In₃AsSb₂ [C2/m] by r2SCAN → lattice constant a 6.090 Å, lattice constant b 5.977 Å, lattice constant c 17.94 Å
tetracalcium trialuminate [I4̄3m], substitutional titanium on the calcium site (Ti_Ca), 1 in every 8 substituted by r2SCAN → lattice constant a 8.756 Å, mean distance from the doped site to its 4 nearest neighbours 2.158 Å, change in volume per atom -1.313 %